Compound  System  Theory  Remark  net spin magnetization summed over all Hf sites [electrons]  net spin magnetization summed over all Mg sites [electrons]  net spin magnetization summed over all O sites [electrons]  net spin magnetization summed over all S sites [electrons]
baddeleyite-type hafnium(IV) oxide  Mg–S complex (Mg_{Hf}–S_{O}), charge +1, spin 1/2, on the O site with 3 Hf at a mean 2.08 Å, about C1 symmetry  DD-PBE0 on HSE06 geometries  this charge is never the stable one  0.03  0.00  0.37  0.60